{"formula": "interstitial hydrogen near the interface between GeO2 and Ge(110)", "case": "5.6 Å into the amorphous GeO2 from interface 2, bonded to 1 O at charge +1, bonded to 1 O at charge -1", "xc": "HISS", "remark": "one site in one model; its rebonding leaves an atom further out short of a bond; the H stays a proton, with its electrons on the stack's own atoms; the same calculation in HSE06 missed its lab check", "energy of the +1/-1 charge transition level above the valence-band maximum of germanium [eV]": 0.80}
{"formula": "a Ge vacancy near the interface of pseudomorphic Ge on Si(001)", "case": "8.0 Å into the Ge from interface 1, at a site bonded to 4 Ge", "xc": "r2SCAN", "remark": "one site in one model; the same calculation in HSE06 missed its lab check", "energy of the -1/-2 charge transition level above the valence-band maximum of germanium [eV]": 0.06}
{"formula": "V_O near the Al2O3/Ge(001) interface", "case": "0.4 Å into the amorphous Al2O3 from interface 1, the upper (001) face of Ge against Al2O3", "xc": "HISS", "remark": "one site in one model; a metastable level in HSE06; includes a wider rearrangement of the stack; the carrier is trapped on other atoms nearby; its rebonding leaves an atom further out short of a bond; the same calculation in HSE06 missed its lab check", "energy of the -1/-2 charge transition level above the valence-band maximum of germanium [eV]": 0.79}
{"formula": "a Ge dangling bond (backed by three Ge) with N in place of the Ge near the interface of SiO2 on Ge(001)", "case": "1.0 Å into the Ge from interface 2", "xc": "TASK", "remark": "one site in one model; one charge is only metastable; the same calculation in HSE06 missed its lab check", "energy of the -1/-2 charge transition level above the valence-band maximum of germanium [eV]": 0.85}
{"formula": "an O vacancy near the interface of HfO2 on Ge(001)", "case": "1.1 Å into the amorphous HfO2 from interface 2, the lower (001) face of Ge against HfO2, at a site bonded to 1 Ge + 1 Hf", "xc": "HSE06", "remark": "one site in one model; one charge is only metastable; includes a wider rearrangement of the stack; a nearby site is lower; a lower state of another sort isn't counted; not converged with the cell's size; this method missed its lab check", "energy of the 0/-1 charge transition level above the valence-band maximum of germanium [eV]": 1.91, "E_C − E_t (0/-1, Ge) [eV]": -1.24, "E_t − E_v (0/-1), a-HfO2 [eV]": 3.69, "trap depth below the conduction band of amorphous HfO2, 0/-1 transition [eV]": 1.87, "energy of the 0/-2 charge transition level above the valence-band maximum of germanium [eV]": 1.65, "E_C − E_t (0/-2, Ge) [eV]": -0.98}